Simulation summary

a free-standing (0001) film of 10 cation layers cut from wurtzite (P63mc) ZnO, 2×2 cell, with 1 × (O²⁻ added on the positive face and O²⁻ taken off on the negative face) per 36 Å² cell
functional: r2SCAN+rVV10
remark: not checked against measurements; the relaxation didn't fully converge
spacing between cation layers 7 and 8 (counted from the polarization's positive face): 2.608 Å
spacing between cation layers 8 and 9 (counted from the polarization's positive face): 2.606 Å
spacing between cation layers 9 and 10 (counted from the polarization's positive face): 2.604 Å

substrate-free HfO₂ film with a thickness of 8 cation layers, cut parallel to the (101) plane of the polar Pca21 crystal, polar axis along c, 1 O per surface replaced by 2 Cl each, per 36 Å² cell
functional: r2SCAN+rVV10
remark: not checked against measurements; it may have no barrier to the lower form; only metastable
spacing between cation layers 7 and 8 (counted from the polarization's positive face): 1.681 Å